Simulation summary

Task: estimate the r²SCAN+rVV10 result for La6As5F in C2/m.
Answer: permittivity at 633 nm (ε1) 9.1 and permittivity at 633 nm (ε2) 5.1

Task: estimate the r²SCAN + spin-orbit coupling result for SrPdPt2O6 in Cmmm.
Answer: r2SCAN gap with the coupling 0.39 eV